formula	symmetry	functional	longest Li bond length in the first coordination shell [Å]
Al5 Ir6 Li1	Cmmm	r2SCAN meta-GGA	2.584